Computed values

Compound	Space group	Theory	Result
Sr4Pt9Al24	P-1	r²SCAN	DOS at EF 0.30 per eV per atom
Sc₂TiCo₂	C2/c, no. 15	r²SCAN	3d orbital population per Sc atom (occupied states) 1.8; normalized first moment of the occupied Sc 3d projected density of states about EF -1.84 eV; 3d orbital population per Ti atom (occupied states) 3.0; normalized first moment of the occupied Ti 3d projected density of states about EF -1.78 eV; 3d orbital population per Co atom (occupied states) 8.0; normalized first moment of the occupied Co 3d projected density of states about EF -1.96 eV
Sr₂AuZn₄Ga₃	P4̄m2, no. 115	r²SCAN	DOS at EF 0.48 per eV per atom
Pd6Pt2Ge	P-1	r²SCAN	colour parameter L* 85; CIELAB a* 0.00; CIELAB b* 4; C* (CIELAB color) 4
Ti₃Rh	Cmcm, no. 63	r²SCAN	average Bader volume of Ti 12.6 Å³; average Bader volume of Rh 24.9 Å³
Cs₃FeSe₃	Cmce, no. 64	r2SCAN+rVV10	average electron effective mass 34.00 m₀
Ce2PdS4	Fdd2	r²SCAN	G-modulus 35.2 GPa; Young's modulus E 90.5 GPa; lateral contraction ratio ν 0.28; density 5.58 g/cm3; B 69.7 GPa; universal elastic anisotropy (AU) 0.19
Rb₃MnO₄	C2, no. 5	r2SCAN+U	atomic volume 20.8 Å³/atom
Mo₂NCl₇	P1̄, no. 2	r2SCAN+U+rVV10	formation energy from the elements -0.83 eV per atom
EuPt₂As₂	P4/nmm, no. 129	r²SCAN	electric field gradient Vzz at Eu -1.43 ×10²¹ V/m²; ηQ(Eu) 0.06; abs(CQ) for Eu 31.3 MHz; position of the highest-frequency peak in the europium NQR spectrum 9.38 MHz
Hf₂Pt₉Al	P4/mmm, no. 123	r²SCAN	imaginary dielectric function ε2 (interband only) at 0.5 eV 20; imaginary dielectric function ε2 (interband only) at 0.75 eV 25; imaginary dielectric function ε2 (interband only) at 1 eV 24; imaginary dielectric function ε2 (interband only) at 1.25 eV 20; imaginary dielectric function ε2 (interband only) at 1.5 eV 21; imaginary dielectric function ε2 (interband only) at 2 eV 32
CoPd₂Pt₅	I4/mmm, no. 139	r²SCAN	total magnetic moment per atom 0.00 μ_B/atom
LiY₂Ti₂O₅S₂	Immm, no. 71	r²SCAN	C44 82.2 GPa; C55 45.9 GPa; C66 89.1 GPa
SrMgN	Cmcm, no. 63	r2SCAN+rVV10	average partial charge on strontium by Bader partitioning 0.76 e; average partial charge on magnesium by Bader partitioning 1.64 e; average partial charge on nitrogen by Bader partitioning -2.40 e
PbAlPuO₆	P3̄1c, no. 163	r²SCAN	average electron effective mass 19.00 m₀
YNi₂Ga₂B	P4/mmm, no. 123	r²SCAN	C11 283 GPa; C12 70.7 GPa; C13 73.4 GPa; C33 242 GPa; C44 79.4 GPa; C66 48.8 GPa